Calculated properties

| Formula | Space group | System | Theory | Remark | Result |
|---|---|---|---|---|---|
| VCr4Al | P4/mmm | - | r²SCAN | - | ⟨q_Bader⟩(V) 0.50 e; ⟨q_Bader⟩(Cr) -0.20 e; ⟨q_Bader⟩(Al) 0.31 e |
| Cu2PSe3 | Imm2 | - | r²SCAN | - | optical reflectivity R at 450 nm 32 %; optical reflectivity R at 550 nm 33 %; optical reflectivity R at 633 nm 36 %; optical reflectivity R at 650 nm 36 % |
| manganic carbonate | P-1 | - | r2SCAN+U | - | compression modulus 35 GPa |
| Rh3Zn5 | I4/mmm | - | r²SCAN | - | imaginary part of the interband dielectric function at 3 eV 9.1; imaginary part of the interband dielectric function at 5 eV 10 |
| GaZnIr2Sr2 | Ibam | - | r²SCAN | - | 4p orbital population per Ga atom (occupied states) 2.2; normalized first moment of the occupied Ga 4p projected density of states about EF -3.57 eV |
| Ni2SnGe | P-6m2 | - | r²SCAN | - | smallest nickel–nickel separation d_min 2.37 Å; minimum Ni–Ge interatomic distance 2.48 Å; minimum Ni–Sn interatomic distance 2.54 Å |
| NbAu4 | I4/mmm | - | r²SCAN | metallic, and in good metals electrons carry most of the heat | Pugh's ductility index (B/G) 5.45; longitudinal wave speed cL 3.47 km/s; shear wave velocity 1.33 km/s; Debye velocity 1.51 km/s; Debye temperature θD 173 K; minimum lattice contribution to the thermal conductivity 0.51 W/(m·K) |
| NaLiLa2Ti4O12 | P1 | - | r²SCAN | - | size of the Li NMR quadrupolar coupling CQ 0.151 MHz; highest Li NQR frequency 0.077 MHz |
| UP2O8Cl | C2/m | - | r2SCAN shifted to the HSE06 gap | - | n(0) 1.77; electronic part of the relative permittivity (εel) 3.14; refractive index at 589 nm 1.83; optical birefringence (λ → ∞) 0.261; refractive-index anisotropy at 589 nm 0.294; Abbe coefficient 18 |
| NiNbTeSe | Pmna | - | r2SCAN+rVV10 | - | mean Ni Bader volume 12.1 Å^3; mean Nb Bader volume 14.2 Å^3; mean Te Bader volume 30.7 Å^3; mean Se Bader volume 27.1 Å^3 |
| V4O7F5 | C2 | - | r2SCAN+U | - | formation energy -2.55 eV atom⁻¹ |
| CaAsF7 | P-1 | - | HSE06 | - | calculated min. direct gap 7.39 eV; calculated energy gap including spin-orbit interaction 7.39 eV |
| Hf3SiC2 | P63/mmc | - | r²SCAN | - | unscreened Drude plasma frequency ħω_p 4.88 eV; unscreened plasma energy (minimum over polarisation directions) 4.49 eV; lowest bulk plasmon energy 20.41 eV; percentage of solar radiation absorbed by an opaque slab 46 %; light transmittance τv of a 10 nm layer 24 %; hyperbolic bandwidth 0.00 eV |
| CsK5Ru2O9 | Pnma | - | r²SCAN | - | ⟨q_Bader⟩(Cs) 0.88 e; ⟨q_Bader⟩(K) 0.84 e; ⟨q_Bader⟩(Ru) 2.09 e; ⟨q_Bader⟩(O) -1.03 e |
| LaAuSi2 | Cmcm | - | r²SCAN | metallic, and in good metals electrons carry most of the heat | Pugh's ductility index (B/G) 1.91; longitudinal wave speed cL 4.65 km/s; shear wave velocity 2.59 km/s; Debye velocity 2.88 km/s; Debye temperature θD 314 K; minimum lattice contribution to the thermal conductivity 0.73 W/(m·K) |
| Rh8NiLa3 | R-3m | - | r²SCAN | - | average volume per atom 17.8 Å³ per atom |
| ZnPt6Cr | P4/mmm | - | r²SCAN | - | logarithmic volume derivative of the magnetic moment 1.04; incompressibility K 235 GPa |
| Fr4HBr3 | Cmmm | - | r2SCAN+rVV10 | - | energy separation between the two highest valence bands 1.78 eV |
| Ir3Ni2V3 | Immm | - | r²SCAN | - | ħω_p 3.99 eV; rms electron group velocity at EF 3.04 ×10⁵ m/s; ρ0λ product 11.1 ×10⁻¹⁶ Ω m²; min. plasma freq. 2.75 eV; plasma frequency along the direction where it is highest 4.54 eV; product of resistivity and electron mean free path along the most favourable axis 8.30 ×10⁻¹⁶ Ω m² |
| Tl2Hg2UI6 | C2/m | - | r2SCAN+rVV10 | - | E above hull 108 meV/atom; cohesive energy (E_coh) 2.58 eV atom⁻¹; mass density 6.43 g/cm³; DFT+SOC formation energy -0.630 eV atom⁻¹ |
| RhMn | Cmmm | - | r²SCAN | - | unscreened Drude plasma frequency ħω_p 4.01 eV; unscreened plasma energy (minimum over polarisation directions) 2.99 eV; lowest bulk plasmon energy 22.17 eV; negative of the ratio of the real to the imaginary part of the permittivity at 633 nm 0.05; percentage of solar radiation absorbed by an opaque slab 36 %; light transmittance τv of a 10 nm layer 13 % |
| Ba6Po5Se | C2/m | - | r2SCAN+rVV10 | - | minimum Ba–Se interatomic distance 3.40 Å; minimum Ba–Po interatomic distance 3.52 Å |
| SnIrNiSc | F-43m | 119Sn Mössbauer spectrum | r²SCAN | - | Sn Mössbauer shift δ (w.r.t. CaSnO3 or SnO2) 1.20 mm/s; Sn quadrupole splitting -0.03 mm/s; electric field gradient Vzz at Sn 0.40 ×10²¹ V/m²; asymmetry parameter of the electric field gradient at Sn 0.00 |
| TiCu2 | I4/mmm | - | r²SCAN | - | mean imaginary dielectric constant ε₂ due to interband transitions at wavelengths of 800 to 2500 nm 30 |
| V3As2O9 | P4bm | - | r2SCAN+U+rVV10 | - | spacing between the uppermost valence band and the next one of like spin 0.00 eV |
| SrPd3Al5 | Cmcm | - | r²SCAN | - | unscreened Drude plasma frequency ħω_p 4.40 eV; unscreened plasma energy (minimum over polarisation directions) 2.79 eV; lowest bulk plasmon energy 14.30 eV; negative of the ratio of the real to the imaginary part of the permittivity at 633 nm 1.0; percentage of solar radiation absorbed by an opaque slab 34 %; light transmittance τv of a 10 nm layer 42 % |
| Os2NBr8 | C2/m | - | r2SCAN+rVV10 | - | formation energy -0.18 eV atom⁻¹ |
| Zn5Au2Pd | I4/mmm | - | r²SCAN | metallic, and in good metals electrons carry most of the heat | Pugh's ductility index (B/G) 4.37; longitudinal wave speed cL 3.84 km/s; shear wave velocity 1.61 km/s; Debye velocity 1.82 km/s; Debye temperature θD 220 K; minimum lattice contribution to the thermal conductivity 0.65 W/(m·K) |
| CsCmGeS4 | P212121 | - | r2SCAN+rVV10 | - | germanium 4s band centre (filled states only, valence band top at zero) -9.72 eV; 4p orbital population per Ge atom (occupied states) 2.2; 3p orbital population per S atom (occupied states) 4.7; sulfur 3p band centre (filled states only, valence band top at zero) -1.75 eV |
| CrPSe4 | P-1 | - | r2SCAN+rVV10 | - | hole effective mass along the a axis 1.4 mₑ; effective mass of holes at 19° to the b-axis 4.7 mₑ; effective mass of holes at 19° to the ab-plane normal 14 mₑ |
| CdAg2SiO4 | I-4 | - | r²SCAN | - | hole effective mass in the ab plane 1.1 mₑ; c-axis hole mass mh,c 2.7 mₑ |
| yavapaiite-type BaZrP2O8 | - | - | r²SCAN | - | Pugh's ductility index (B/G) 1.70; longitudinal wave speed cL 5.33 km/s; shear wave velocity 3.06 km/s; Debye velocity 3.40 km/s; Debye temperature θD 410 K; minimum lattice contribution to the thermal conductivity 1.0 W/(m·K) |